ScAl7N8 in Cm, Re on Sc's site, an ordered alloy, with the pure elements as reservoirs
functional: r²SCAN with HSE06 band edges
remark: not checked against measurements
formation energy (E_F = E_g/2): 6.01 eV
lowest-formation-energy charge state at midgap: 2 e

rhombohedral Bi2Te3 in R-3m, B on Te's site, on the 6c site with 3 Bi + 2 Te neighbours at a mean 3.36 Å, with the pure elements as reservoirs
functional: HSE06
remark: not checked against measurements
formation energy (E_F = E_g/2): 3.75 eV
lowest-formation-energy charge state at midgap: -1 e
defect formation energy at the valence band maximum (q = +3): 2.74 eV
defect formation energy at the valence band maximum (q = -1): 4.17 eV